Simulation summary

Within HISS, La_Hf-C_O in baddeleyite-type HfO₂ (at the O site with 3 Hf neighbors (average distance 2.08 Å), spin moment 1 μB in the +2 charge state and 2 μB in the +1 charge state, with the +2 charge state in a metastable structure) (remark: it has rearranged away from the named sites; one charge is never the lowest (negative U); such values missed their lab check) is found to have a vertical emission energy for radiative capture of an electron by the defect in charge state +2 of 2.17 eV and a vertical photoionisation energy for electron release from charge state +1 of 5.23 eV.

Within HSE06, vanadium incorporated on the silicon sublattice complexed with scandium incorporated on the silicon sublattice in 4H-SiC (Si_k–Si_k site pair, M(q = +1) = 1 μ_B, M(q = 0) = 0 μ_B, with the q = 0 state metastable) (remark: such energies were too low in their lab check) is found to have a vertical emission energy for radiative capture of an electron by the defect in charge state +1 of 2.60 eV and a vertical photoionization energy for hole emission from charge state +1 of 0.54 eV.

Within DD-r2SCAN, the point defect Mo_Ga in β-Ga₂O₃ (C2/m) (Ga site surrounded by 6 O atoms averaging 2.00 Å away, m_tot(q = +2) = 1 μB, m_tot(q = +1) = 2 μB) (remark: such values missed their lab check) is found to have a vertical emission energy for radiative capture of an electron by the defect in charge state +2 of 1.93 eV and a vertical photoionisation energy for electron release from charge state +1 of 4.08 eV.

Sn on La's site in hexagonal La2O3 (P-3m1) (net spin 0 μB at charge -1 and 1 μB at charge -2, in a metastable form at charge -1) was studied in HSE06 (remark: one charge is never the lowest (negative U); the host also self-traps holes; such energies were too low in their lab check), where its vertical emission energy for radiative capture of a hole by the defect in charge state -2 equals 3.07 eV.